First-principles data

1. ZrC [Fm-3m], dissolved Sb, rich limits set by the pure elements or spontaneous vacancies, ignoring other compounds: r²SCAN (remark: this method missed its lab check) equilibrium activation energy of diffusion by C vacancies, from its most stable site (Zr-rich) 3.27 eV, equilibrium activation energy of diffusion by C vacancies, from its most stable site (C-rich) 5.10 eV